[GGA-PBEsol] AgAu5In2 in #5 (remark: doubtful: the cell and its end members may not have kept one structure): mixing energy relative to Ag3In and Au3In in the I4/mmm structure = -15.03 meV atom⁻¹